Computed values

r2SCAN+rVV10 run on Ru(0001), with a full layer of H in fcc hollows, reaction MoOCl4 → MoCl4* + O*, 1.01 nm² cell finished: QTAIM charge of the reacting Mo atom at the transition state = 1.80 e, QTAIM charge of the reacting O atom at the transition state = -0.85 e
r2SCAN+rVV10 run on pristine (100) surface of TiN, H2 adsorbed on a full inhibitor layer of butylamine (bound by BuNH2 → C4H10N* + ½ H2; 5.6 per nm²), slab cell with a surface area of 1.78 nm² finished: nearest-neighbor distance from the molecule's H to surface Ti = 2.14 Å, max. intramolecular H-H elongation (adsorbed vs. gas phase) = 3 %, net QTAIM (Bader) charge of the adsorbed species = -0.02 e
optB88-vdW//r2SCAN+rVV10 run on clean (111) surface of copper, reaction Ta(NtBu)(NMe2)3 → C10H26N4Ta* + H* (by C-H scission; Ta(NtBu)(NMe2)3 = (tert-butylimido)tris(dimethylamido)tantalum), slab cell with a surface area of 1.48 nm² (remark: not checked against measurements) finished: energy of the adsorbed products relative to the separated reactants, with surface annealing = -0.92 eV
optB88-vdW//r2SCAN+rVV10 run on a-HfO2 with 6.7 F/nm², reaction MoO2Cl2 → MoO2Cl* + Cl* at a full inhibitor layer of (dimethylamino)trimethylsilane (bound by SiMe3(NMe2) + F* → C2H6N* + SiC3H9F; 2.5 per nm²), less one molecule per cell,, slab cell with a surface area of 1.19 nm² (remark: not checked against measurements; one patch of a glass that a learned potential made; the slab has a lower form) finished: E_TS relative to the separated reactants = -0.43 eV, reaction barrier from the adsorbed state = 0.86 eV, ΔE_TS = E_TS(with inhibitor) − E_TS(without inhibitor), best site on each surface = 0.33 eV, reaction energy to the adsorbed products, relative to the separated reactants = -0.89 eV